- GaInN2 in Cm, No. 8: DFT-PBE mean In-site bond distance (CN = 4) 2.153 angstrom